First-principles data

amorphous In2O3, O atom (bonded to 3 In at 2.07 to 2.21 Å), defect-free, quenched sample 6 by LAK on r2SCAN geometries (remark: such values missed their lab check; a learned potential made the glass) => quadrupole coupling C_Q of ¹⁷O 2.94 MHz
clean GaAs(001)-c(4×4)α, reaction Ga(C2H5)3(g) → Ga(C2H5)2* + C2H5* (dissociative adsorption; Ga(C2H5)2 goes to the As atom and C2H5 to the Ga atom) at the two atoms of one dimer (bare Ga and bare As), the dimer is the middle one of its block, 1.28 nm² cell by r2SCAN+rVV10 => zero-point correction to the adsorption energy before reaction 0.03 eV, zero-point correction to the reaction energy (from the separated reactants to the product) 0.04 eV
a single Mg adatom at a B step (with a triangular microfacet) of Ag(111) by transition-state theory on r2SCAN+rVV10 (remark: this method missed its lab check on barriers) => rate per path of hopping along the step's foot (25 °C) 1.1e+09 s⁻¹, rate per path of hopping along the step's foot (100 °C) 5.2e+09 s⁻¹, rate per path of hopping along the step's foot (250 °C) 3.1e+10 s⁻¹, rate per path of hopping along the step's foot (400 °C) 8.2e+10 s⁻¹
Ge(001)-2×1 with all other surface sites capped by Cl, band of the umbrella of SiH3 bonded to Ge (one mode per cell) at the reacting site after the step SiH4(g) → SiH3* + H* (at the two atoms of one dimer (bare Ge and bare Ge)), 2.6 nm² cell by r2SCAN+rVV10 (remark: not checked against measurements; the product may have lower forms) => infrared intensity (per cell, field normal to the surface) 82 km/mol
the reaction H2O2* → OOH* + H* on Mo(110) precovered with 3.6 PF3 per nm², 1.12 nm² cell by RPBE//rev-vdW-DF2 (remark: only an estimate, as no saddle converged; a reactant or product has no intact minimum; the clean surface's value is doubtful) => energy of the transition state less that on the clean surface, both relative to the gas 0.03 eV
Si2H6* + Cl* -> SiH3SiH2* + HCl* on Ni/Si-terminated NiSi(111), Cl precoverage 6.9 per nm², 1.16 nm² cell by harmonic transition-state theory on optB88-vdW//rev-vdW-DF2 (remark: the same calculation in rev-vdW-DF2 missed its lab check on clean surfaces' barriers; the layer rearranges into a higher form than its reference, and a lower one may exist; the surface itself rearranges) => log10 of the forward rate constant in s⁻¹ (200 °C, per site at unit coverages) -2.0, log10 of the forward rate constant in s⁻¹ (300 °C, per site at unit coverages) 0.5, log10 of the forward rate constant in s⁻¹ (400 °C, per site at unit coverages) 2.2
OH-terminated amorphous Al2O3 (7.2 OH nm⁻²), N atom (in C12H31MoN4; bonded to H, 2 C and Mo; donating an H bond to O) of reacted Mo(NtBu)2(NMe2)2 (turned into C12H31MoN4 (with H from the slab, on O)), coverage 0.45 per nm² by PBEsol ΔSCF on r2SCAN+rVV10 geometries (remark: not checked against measurements; one small patch, and a learned potential made the glass; the surface is metastable, as it has a lower form; other products may be lower) => core-level N 1s binding-energy shift (relative to N bonded to 2 C and Mo in gaseous Mo(NtBu)2(NMe2)2) 1.83 eV
dissociation of adsorbed SiCl4 into adsorbed SiCl3 and Cl on the Si-terminated C54-TiSi2(111) surface precovered with 3.7 CH3CH(CH3)O/nm², 1.36 nm² cell by harmonic transition-state theory on RPBE//rev-vdW-DF2 (remark: the surface itself rearranges; the barrier may be too low, as DFT didn't follow the whole path; may be too fast, as any rise to the separated fragments isn't counted; the reactant is unbound in this method, so this means little) => log10 of the forward rate constant in s⁻¹ (200 °C) 2.1, log10 of the forward rate constant in s⁻¹ (300 °C) 4.1, log10 of the forward rate constant in s⁻¹ (400 °C) 5.5
fourth transition state in the aqueous cleavage of the Si-N bond of SiF3-N(SiH3)2 (a cluster model of silicon nitride) by acid hydrolysis with H3O⁺, 6 further explicit waters, etchant at 1 mol/L, associative path; at this point: Si-N breaks by B3LYP-D4/C-PCM => Si-N distance (bond to the leaving group) 2.479 Å, magnitude of the imaginary frequency 39 cm-1
amorphous In-Ga-Zn-O (In:Ga:Zn = 2:3:1), Zn atom (bonded to 5 O at 1.90 to 2.37 Å), defect-free, quenched sample 3 by LAK on r2SCAN geometries (remark: such values missed their lab check; a learned potential made the glass) => quadrupole coupling C_Q of ⁶⁷Zn -23.7 MHz
monoclinic hafnium oxide [P21/c, monoclinic], indium on the hafnium site adjacent to fluorine on the oxygen site, charge -1, spin 1/2, on the O site with 3 Hf at a mean 2.08 Å, about C1 symmetry, nucleus: Hf with 7 O at 2.06 to 2.24 Å, 4.01 Å from the atom with the most spin by r2SCAN on HSE06 geometries (remark: this charge is never the stable one) => net spin on the atom (in its Voronoi cell) 0.018 electrons
zinc oxide (ZnO), diffusion of zinc-site cadmium via zinc vacancies, path: the lowest for long-range travel, charge -2 by DFT-PBEsol (remark: a rival form or path lies close; not checked against measurements) => lowest principal value of the saddle's elastic dipole less the ground state's orientation average (positive if it expands the crystal) -4.1 eV, middle principal value of the saddle's elastic dipole less the ground state's orientation average (positive if it expands the crystal) 0.4 eV, highest principal value of the saddle's elastic dipole less the ground state's orientation average (positive if it expands the crystal) 2.9 eV
aluminum nitride (AlN), nitrogen vacancy adjacent to zinc on the aluminum site, net spin 1 μB at charge +1 and 0 μB at charge 0 by DD-r2SCAN (remark: such barriers missed their lab check, and real ones can be far lower) => Marcus capture barrier (hole capture at charge 0) 0.17 eV
near-interface Ga dangling bond (N3 backbonds) + SH, SiO2 on polar GaN, 0.7 Å into the GaN from interface 1, the Ga face, (0001), of GaN against SiO2 by hybrid DFT (HSE06) (remark: one site in one model; its depth differs with its charge) => net spin moment (charge state +1) 1 μB, largest Hirshfeld spin of one atom, on S (charge state +1) 0.63 μB
CHCHCHCHCCHCH(ads) on Rh(100) by rev-vdW-DF2 => shortest bond from adsorbate C to surface Rh 2.00 Å, longest C-C bond length within the adsorbate 1.46 Å
trigonal tellurium [P3121, trigonal], iron in an interstitial position, with the pure elements as reservoirs by r2SCAN+rVV10 with HSE06 band edges (remark: an unsure finite-size correction; a lower state may be missing; not checked against measurements) => formation energy with Fermi level in mid gap 1.08 eV, most stable charge with Fermi level in mid gap 1 e